We ran HSE06-D3(BJ)//r2SCAN+rVV10 on the reaction La-O-H* + Sn(NMe2)4 → La-O-Sn(NMe2)3* + HNMe2 (next cycle's ligand exchange; following O-H* + LaCp3 → O-La(C5H5)2* + CpH and then O-La(C5H5)2* + H2O → O-La(C5H5)(OH)* + CpH and then O-La(C5H5)(OH)* + H2O → O-La(OH)2* + CpH; the grafted La is bonded to two O and two OH of the surface) on α-cristobalite SiO2(101) with 4.9 single silanols per nm² (1.63 nm² cell) (remark: the reference surface relaxed to a lower form; the starting fragment isn't quite the equation's) and found that its computed gap of the thin slab with its surface states (before the step) is 6.60 eV, its highest occupied level of the slab (before the step, relative to vacuum) is -7.79 eV, its lowest unoccupied level of the slab (before the step, relative to vacuum) is -1.19 eV, its computed gap of the thin slab with its surface states (at the transition state) is 4.60 eV, its computed gap of the thin slab with its surface states (after the step, with any gaseous product gone) is 4.40 eV and its highest occupied level of the slab (after the step, with any gaseous product gone, relative to vacuum) is -5.72 eV.